Computed values

r2SCAN on HSE06 geometries run on beta-Ga₂O₃ (C2/m), silicon-lithium pair (Si_Ga–Li_Ga), charge +1, spin 1, on the Ga site with 4 O at a mean 1.84 Å and the Ga site with 4 O at a mean 1.84 Å, about C1 symmetry, nucleus: Li with 4 O at 1.84 to 1.97 Å, part of the defect, 1.97 Å from the atom with the most spin finished: ⁷Li isotropic hyperfine coupling constant = -2.88 MHz, axial component b of the ⁷Li hyperfine tensor (A∥ = A_iso + 2b) = -1.40 MHz, quadrupole coupling constant χ(⁷Li) = -0.14 MHz, Voronoi atomic spin population ρ = -0.007 electrons
DFT-HSE06 run on wurtzite GaN (P6₃mc), lithium-manganese pair (Liᵢ–Mn_Ga), charge 0, spin 5/2, about Cs symmetry, nucleus: Li with 3 N at 1.94 to 1.99 Å, 1 Mn at 2.31 Å and 5 Ga at 2.33 to 2.45 Å, part of the defect, 2.31 Å from the atom with the most spin finished: ⁷Li isotropic hyperfine coupling constant = 2.47 MHz, axial component b of the ⁷Li hyperfine tensor (A∥ = A_iso + 2b) = 2.38 MHz, quadrupole coupling constant χ(⁷Li) = -0.14 MHz, Voronoi atomic spin population ρ = 0.037 electrons, net s-electron spin within the atom's projector augmented-wave sphere = 0.001 electrons, p-orbital spin population in the atom's PAW sphere = 0.003 electrons